DFT-PBEsol run on Bi4S7Sn (Cm), -4.5% uniaxial strain along [100] finished: theoretical smallest direct gap = 0.199 eV
MACE-MPA-0 (machine-learned potential) run on HgIn4P4Te (R3m) finished: volume = 28 Å³ per atom
DFT-r2SCAN run on O9Si4Sr (P-6c2), on the lattice of BaSi4O9 finished: shear modulus (Hill average) = 74.60 GPa, Young's modulus (Hill average) = 187.7 GPa, elastic constant C11 = 216.6 GPa, elastic constant C12 = 58.75 GPa, elastic constant C13 = 82.79 GPa
HSE06@PBE run on C2HfSi (P3m1) finished: theoretical band gap = 1.6 eV
SCAN run on cubic perovskite potassium manganese trichloride, at 4 GPa finished: hole mass (harmonic mean over directions) = 1.177 m_e, largest spin moment on one atom = 4.306 μB [experiment: KMnCl3 (α, Pnma) at ambient pressure: ordered moment 4.6 μB (for Mn)]
PET-OMAD-S+D3(BJ) (machine-learned potential) run on CaZnSiGeN4 (I-4), -1% biaxial strain in the (001) plane finished: volume = 12 Å³ per atom
MACE-MPA-0 (machine-learned potential) run on SSeSnZn (P2/m) finished: formation energy = -0.4 eV per atom
WC run on Mg4PdPt2 (R-3m) (remark: doubtful: it includes the strain energy of another functional's geometry) finished: formation energy = -0.7 eV per atom
PET-MAD-S 1.6 (machine-learned potential) run on ordered Ba0.5Sr0.5Se0.5Te0.5 (R3m) finished: bulk modulus = 37 GPa
rMS-RPBEl run on VNbFe4 (F-43m) (remark: doubtful) finished: formation energy = -0.1 eV per atom
SevenNet-0 (machine-learned potential) run on Mg3SnSi2O8 (C2/m) finished: volume = 13 Å³ per atom
DFT-r2SCAN run on Ca2I2MgO2 (C2/m) finished: formation energy = -2.5 eV per atom
vdW-DF2 run on KO2Cl (Cmcm) finished: bulk modulus = 24 GPa
PBEsol+DMFT run on Ir8Nb (I4/mmm) finished: largest lasting moment of a d shell in the paramagnet = 0.051 μB, largest instantaneous moment of a d shell = 1.688 μB, mass enhancement of the quasiparticles = 1.003
DFT-PBEsol run on NbPbPt (P-62m) finished: density of states within about 0.2 eV of the Fermi level = 1.001 states/eV per atom
SevenNet-0 (machine-learned potential) run on V6MoRu (P4/mmm) finished: bulk modulus = 231 GPa